First-principles data

- Ba2ZnZrTe5 (Cmc21): r²SCAN+rVV10 formation energy -1.4 eV per atom
- NaReF8 (P4/nmm): r2SCAN mean Bader basin volume (Na) 10.5 Å³, mean Bader basin volume (Re) 7.5 Å³, mean Bader basin volume (F) 12.8 Å³